formula, theory, result
Cu2GeSe3(010) (Cc)/CdTe(110) (F-43m) interface, r2SCAN+rVV10, interfacial work of separation 0.365 J m-2; shortest film–substrate distance 2.56 angstrom; interface dipole Δ 0.283 eV
Fe3O4(100) (Fd-3m)/Na(100) (Im-3m) interface, r2SCAN+rVV10, interfacial work of separation 1.81 J m-2; shortest film–substrate distance 2.19 angstrom; work function of the film minus that of the substrate 2.19 eV